Computed values

Compound; Space group; Theory; Result
V2PtGe; P4/mmm; r2SCAN meta-GGA; "unscreened Drude plasma energy 4.32 eV; minimum Drude plasma frequency over polarization directions 2.90 eV; lowest bulk plasmon energy 18.31 eV; αs (opaque sample) 44 %; fraction of daylight transmitted by a 10-nm-thick film 23 %; spectral extent of optical hyperbolicity 0.00 eV"
LaCo6Sn4; P-6m2; r2SCAN meta-GGA; Fermi-level DOS including spin-orbit effects 0.35 per eV per atom